Computed values

RPBE predicts that interstitial H at the Σ7 (321)[-111] symmetric tilt grain boundary in CsCl-type RuAl (one solute atom per 1.00 nm²) (remark: not checked against measurements) has a ground-state-site segregation energy from an interstitial site in bulk RuAl (negative if energetically favourable) of -0.40 eV.